Calculated properties

formula, symmetry, system, functional, result
HfTiI8, #3, -0.5% uniaxial strain parallel to [100], PBE+D3(BJ), "hole mass (harmonic mean over directions) 0.555 m_e; energy relative to the unstrained cell 0.109 meV/atom; uniaxial stress, positive in tension -0.166 GPa"
NaCuCl2, P4/mmm, -, PET-OMat-S (machine-learned potential), lowest optical phonon at the zone centre (negative if imaginary) -95.88 cm⁻¹